## CaCl2 (space group P-3m1)
vdW-DF3-opt2 results
calculated monolayer E_g,dir − E_g: 0.26 eV
ionisation energy of a free-standing layer: 8.37 eV
work function difference ΔΦ between the two faces of a free-standing layer: 0.00 eV
calculated ΔE_g (free-standing 1L − bulk): 0.66 eV
areal magnetization of an isolated monolayer: 0 μB per nm²

## Si2O3ClF (space group P3)
optB86b-vdW results
calculated monolayer E_g,dir − E_g: 0.00 eV
ionisation energy of a free-standing layer: 8.63 eV
work function difference ΔΦ between the two faces of a free-standing layer: 0.55 eV
calculated ΔE_g (free-standing 1L − bulk): 0.38 eV
areal magnetization of an isolated monolayer: 0 μB per nm²

## YPoCl (space group Pmmn)
r2SCAN+rVV10 results
calculated monolayer E_g,dir − E_g: 0.52 eV
ionisation energy of a free-standing layer: 5.11 eV
work function difference ΔΦ between the two faces of a free-standing layer: 0.00 eV
calculated ΔE_g (free-standing 1L − bulk): 0.09 eV
areal magnetization of an isolated monolayer: 0 μB per nm²

## PbSn2IF5 (space group Cm)
optB86b-vdW results
calculated monolayer E_g,dir − E_g: 0.34 eV
ionisation energy of a free-standing layer: 6.08 eV
work function difference ΔΦ between the two faces of a free-standing layer: 1.38 eV
calculated ΔE_g (free-standing 1L − bulk): 0.18 eV
areal magnetization of an isolated monolayer: 0 μB per nm²

## LaHBr2 (space group P63/mmc)
rev-vdW-DF2 results
calculated monolayer E_g,dir − E_g: 0.11 eV
ionisation energy of a free-standing layer: 7.29 eV
work function difference ΔΦ between the two faces of a free-standing layer: 0.00 eV
calculated ΔE_g (free-standing 1L − bulk): 0.15 eV
areal magnetization of an isolated monolayer: 0 μB per nm²

## La2GeICl (space group R3m)
r2SCAN+D4 results
calculated monolayer E_g,dir − E_g: 0.05 eV
ionisation energy of a free-standing layer: 4.80 eV
work function difference ΔΦ between the two faces of a free-standing layer: 0.51 eV
calculated ΔE_g (free-standing 1L − bulk): 0.01 eV
areal magnetization of an isolated monolayer: 0 μB per nm²

## α-ZrNBr
r2SCAN+D4 results
calculated monolayer E_g,dir − E_g: 0.00 eV
ionisation energy of a free-standing layer: 6.73 eV
work function difference ΔΦ between the two faces of a free-standing layer: 0.00 eV
calculated ΔE_g (free-standing 1L − bulk): 0.02 eV
areal magnetization of an isolated monolayer: 0 μB per nm²

## Si2HBr (space group P3m1)
optB86b-vdW results
calculated monolayer E_g,dir − E_g: 0.00 eV
ionisation energy of a free-standing layer: 5.36 eV
work function difference ΔΦ between the two faces of a free-standing layer: 0.75 eV
calculated ΔE_g (free-standing 1L − bulk): 0.04 eV
areal magnetization of an isolated monolayer: 0 μB per nm²

## BiTeI (space group P3m1)
r2SCAN+D4 results
calculated monolayer E_g,dir − E_g: 0.35 eV
ionisation energy of a free-standing layer: 6.01 eV
work function difference ΔΦ between the two faces of a free-standing layer: 0.40 eV
calculated ΔE_g (free-standing 1L − bulk): 0.35 eV
areal magnetization of an isolated monolayer: 0 μB per nm²

## Cs2O (space group R-3m)
vdW-DF3-opt2 results
calculated monolayer E_g,dir − E_g: 0.40 eV
ionisation energy of a free-standing layer: 2.24 eV
work function difference ΔΦ between the two faces of a free-standing layer: 0.00 eV
calculated ΔE_g (free-standing 1L − bulk): -0.44 eV
areal magnetization of an isolated monolayer: 0 μB per nm²

## GeS (space group R3m)
r2SCAN+rVV10 results
calculated monolayer E_g,dir − E_g: 0.23 eV
ionisation energy of a free-standing layer: 6.48 eV
work function difference ΔΦ between the two faces of a free-standing layer: 0.53 eV
calculated ΔE_g (free-standing 1L − bulk): 2.37 eV
areal magnetization of an isolated monolayer: 0 μB per nm²

## PbBi2Se4 (space group R-3m)
r2SCAN+rVV10 results
calculated monolayer E_g,dir − E_g: 0.19 eV
ionisation energy of a free-standing layer: 6.16 eV
work function difference ΔΦ between the two faces of a free-standing layer: 0.00 eV
calculated ΔE_g (free-standing 1L − bulk): 0.49 eV
areal magnetization of an isolated monolayer: 0 μB per nm²

## β-MgCl2 (space group P-3m1)
vdW-DF3-opt2 results
calculated monolayer E_g,dir − E_g: 0.00 eV
ionisation energy of a free-standing layer: 8.41 eV
work function difference ΔΦ between the two faces of a free-standing layer: 0.00 eV
calculated ΔE_g (free-standing 1L − bulk): 0.61 eV
areal magnetization of an isolated monolayer: 0 μB per nm²

## YBiTeSe2 (space group R3m)
r2SCAN+rVV10 results
calculated monolayer E_g,dir − E_g: 0.30 eV
ionisation energy of a free-standing layer: 6.12 eV
work function difference ΔΦ between the two faces of a free-standing layer: 1.56 eV
calculated ΔE_g (free-standing 1L − bulk): 0.40 eV
areal magnetization of an isolated monolayer: 0 μB per nm²

## Mg2SCl2 (space group P-3m1), orbitals: Cl Mg S
r2SCAN+rVV10 results
calculated monolayer E_g,dir − E_g: 0.47 eV
ionisation energy of a free-standing layer: 7.09 eV
work function difference ΔΦ between the two faces of a free-standing layer: 0.00 eV
calculated ΔE_g (free-standing 1L − bulk): 0.11 eV
areal magnetization of an isolated monolayer: 0 μB per nm²

## PtSe2 (space group P21/c)
r2SCAN+D4 results
calculated monolayer E_g,dir − E_g: 0.09 eV
ionisation energy of a free-standing layer: 5.68 eV
work function difference ΔΦ between the two faces of a free-standing layer: 0.00 eV
calculated ΔE_g (free-standing 1L − bulk): 0.48 eV
areal magnetization of an isolated monolayer: 0 μB per nm²

## CdCl2-type CoCl2 (space group R-3m)
r2SCAN+rVV10 results
calculated monolayer E_g,dir − E_g: 0.08 eV
ionisation energy of a free-standing layer: 6.87 eV
work function difference ΔΦ between the two faces of a free-standing layer: 0.00 eV
calculated ΔE_g (free-standing 1L − bulk): 0.00 eV
areal magnetization of an isolated monolayer: 27.9 μB per nm²

## Mg(NH2)Br (space group C2221)
r2SCAN+rVV10 results
calculated monolayer E_g,dir − E_g: 0.00 eV
ionisation energy of a free-standing layer: 6.91 eV
work function difference ΔΦ between the two faces of a free-standing layer: 0.00 eV
calculated ΔE_g (free-standing 1L − bulk): 0.60 eV
areal magnetization of an isolated monolayer: 0 μB per nm²

## Sn2P2Se6 (space group C2/m)
optB86b-vdW results
calculated monolayer E_g,dir − E_g: 0.00 eV
ionisation energy of a free-standing layer: 5.12 eV
work function difference ΔΦ between the two faces of a free-standing layer: 0.00 eV
calculated ΔE_g (free-standing 1L − bulk): 0.56 eV
areal magnetization of an isolated monolayer: 0 μB per nm²

## InOBr (space group Pmmn)
vdW-DF3-opt2 results
calculated monolayer E_g,dir − E_g: 0.10 eV
ionisation energy of a free-standing layer: 7.31 eV
work function difference ΔΦ between the two faces of a free-standing layer: 0.00 eV
calculated ΔE_g (free-standing 1L − bulk): 0.37 eV
areal magnetization of an isolated monolayer: 0 μB per nm²

## RhOBr (space group Pmmn)
r2SCAN+D4 results
calculated monolayer E_g,dir − E_g: 0.20 eV
ionisation energy of a free-standing layer: 5.29 eV
work function difference ΔΦ between the two faces of a free-standing layer: 0.00 eV
calculated ΔE_g (free-standing 1L − bulk): 0.16 eV
areal magnetization of an isolated monolayer: 0 μB per nm²

## matlockite-type CaHBr, orbitals: Br Ca H
r2SCAN+rVV10 results
calculated monolayer E_g,dir − E_g: 0.00 eV
ionisation energy of a free-standing layer: 7.11 eV
work function difference ΔΦ between the two faces of a free-standing layer: 0.00 eV
calculated ΔE_g (free-standing 1L − bulk): 0.24 eV
areal magnetization of an isolated monolayer: 0 μB per nm²

## Pb3Bi2Sn3S9 (space group R3m)
r2SCAN+rVV10 results
calculated monolayer E_g,dir − E_g: 0.01 eV
ionisation energy of a free-standing layer: 5.58 eV
work function difference ΔΦ between the two faces of a free-standing layer: 0.01 eV
calculated ΔE_g (free-standing 1L − bulk): 0.04 eV
areal magnetization of an isolated monolayer: 0 μB per nm²

## BeHCl (space group P21/c)
r2SCAN+rVV10 results
calculated monolayer E_g,dir − E_g: 0.00 eV
ionisation energy of a free-standing layer: 7.79 eV
work function difference ΔΦ between the two faces of a free-standing layer: 0.00 eV
calculated ΔE_g (free-standing 1L − bulk): 0.12 eV
areal magnetization of an isolated monolayer: 0 μB per nm²

## Li(NH3)Cl (space group Cmc21)
r2SCAN+rVV10 results
calculated monolayer E_g,dir − E_g: 0.00 eV
ionisation energy of a free-standing layer: 5.94 eV
work function difference ΔΦ between the two faces of a free-standing layer: 0.00 eV
calculated ΔE_g (free-standing 1L − bulk): -0.21 eV
areal magnetization of an isolated monolayer: 0 μB per nm²

## Si4HBr (space group P2/m)
r2SCAN+D4 results
calculated monolayer E_g,dir − E_g: 0.00 eV
ionisation energy of a free-standing layer: 5.57 eV
work function difference ΔΦ between the two faces of a free-standing layer: 0.00 eV
calculated ΔE_g (free-standing 1L − bulk): 0.03 eV
areal magnetization of an isolated monolayer: 0 μB per nm²

## LuOCl (space group R-3m)
r2SCAN+rVV10 results
calculated monolayer E_g,dir − E_g: 0.46 eV
ionisation energy of a free-standing layer: 8.22 eV
work function difference ΔΦ between the two faces of a free-standing layer: 0.00 eV
calculated ΔE_g (free-standing 1L − bulk): 0.14 eV
areal magnetization of an isolated monolayer: 0 μB per nm²

## CdCl2-type CdBr2 (space group R-3m)
r2SCAN+D4 results
calculated monolayer E_g,dir − E_g: 0.00 eV
ionisation energy of a free-standing layer: 7.61 eV
work function difference ΔΦ between the two faces of a free-standing layer: 0.00 eV
calculated ΔE_g (free-standing 1L − bulk): 0.53 eV
areal magnetization of an isolated monolayer: 0 μB per nm²

## BeBrF (space group P2_1/c)
r2SCAN+rVV10 results
calculated monolayer E_g,dir − E_g: 0.00 eV
ionisation energy of a free-standing layer: 7.82 eV
work function difference ΔΦ between the two faces of a free-standing layer: 0.00 eV
calculated ΔE_g (free-standing 1L − bulk): 0.54 eV
areal magnetization of an isolated monolayer: 0 μB per nm²

## HSi2O3Cl (space group Cm)
optB86b-vdW results
calculated monolayer E_g,dir − E_g: 0.00 eV
ionisation energy of a free-standing layer: 7.83 eV
work function difference ΔΦ between the two faces of a free-standing layer: 0.84 eV
calculated ΔE_g (free-standing 1L − bulk): 0.07 eV
areal magnetization of an isolated monolayer: 0 μB per nm²

## Bi3Al2Te3I2Br7 (space group Cm)
r2SCAN+D4 results
calculated monolayer E_g,dir − E_g: 0.24 eV
ionisation energy of a free-standing layer: 6.16 eV
work function difference ΔΦ between the two faces of a free-standing layer: 3.03 eV
calculated ΔE_g (free-standing 1L − bulk): -1.01 eV
areal magnetization of an isolated monolayer: 0 μB per nm²

## (H3O)Na2(HF)(HF2)2F (space group C2/m), orbitals: F H Na O
r2SCAN+rVV10 results
calculated monolayer E_g,dir − E_g: 0.07 eV
ionisation energy of a free-standing layer: 9.77 eV
work function difference ΔΦ between the two faces of a free-standing layer: 0.00 eV
calculated ΔE_g (free-standing 1L − bulk): 0.16 eV
areal magnetization of an isolated monolayer: 0 μB per nm²